Computed values

1. Ge2Bi2Se2Te3 (Cm): DFT (PBEsol) density 6.960 g/cm³, mean distance to the nearest neighbour 2.763 Å, lattice constant a 13.26 Å, lattice constant b 5.933 Å, lattice constant c 9.402 Å, β of the conventional cell 134.6 °